We ran TPSS on hexagonal Ta2MoN3 (space group P-6) and found that its electronic density of states near the Fermi level (within about 0.2 eV) is 0.410 states/eV per atom. When trigonal InGaAlN3 (space group P3m1) is calculated with GW (G0W0 from PBE), the calculated lowest direct bandgap is 1.464 eV. When monoclinic HfPtS2Te2 (space group Pm) is calculated with LDA, the electronic density of states near the Fermi level (within about 0.2 eV) is 0.198 states/eV per atom. When tetragonal SrGaSO2 (space group P4/mmm) (in the SrFeSO2 lattice) is calculated with LDA, the avg. NN distance rNN is 2.158 Å and the avg. NN distance at the Ga site (4 neighbors) is 1.940 Å.